DFT results

Crystal	Symmetry	Functional	Compression modulus [GPa]	observed
Ti5WGa2	I4/mmm	PET-OMat-S (machine-learned potential)	127	-
SnAu$_2$Ba$_2$As	#187	GGA-PBEsol	53	-
Nb3WMo4	P4/mmm	HSE06	253	-
Li2SiF6	P-31m	SevenNet-0+D3(BJ) (machine-learned potential)	66	-
Nb$_2$CSb MAX phase	#194	SevenNet-l3i5 (machine-learned potential)	156	-
Bi$_2$IrLiO$_6$	#146	GGA-PBEsol	72	-
GaP	#36	GGA-PBEsol	84	GaP (zincblende, F-43m): bulk modulus = 88.7 GPa
AlKRbF$_5$	#47	GGA-PBEsol	28	-
Pt$_2$Ta	#139	GGA-PBEsol	278	-
Mo$_6$VTi	#123	PET-MAD-S 1.6 (machine-learned potential)	177	-
SnCd$_4$Te$_5$	#71	GGA-PBEsol	55	-
InZnPt$_2$Sr	#119	GGA-PBEsol	96	-